Computed values

[r²SCAN] Fe5Ge2 in Ibam (remark: doubtful: it relaxed to a cell whose proportions differ from the given one's by over 8%): net magnetic moment μ = 1.84 Bohr magnetons per atom
[MS1] LiLuNiGe in F-43m: CBM effective mass = 0.50 m_e
[GGA-PBEsol] NiS2O7 in P-1 (remark: doubtful): orientationally averaged effective hole mass (harmonic average) = 6.365 m_e
[GGA-PBEsol] CsLi2Br3 in P-4m2: CBM effective mass = 0.35 m_e
[HSE] La6BiSe8 in Fm-3m: K_0 = 62 GPa
[SevenNet-0 (machine-learned potential)] FeAu7 in I4/mmm: ΔH_f = 0.11 eV/atom
[MS1] RuCuP in F-43m: mean density of states in a window of roughly ±0.2 eV centred on E_F = 0.475 states/eV per atom, average band velocity magnitude at E_F = 6.304 10⁵ m/s
[r²SCAN] BaSrAu2S2H2 in P4mm: computed VBM–CBM gap = 0.80 eV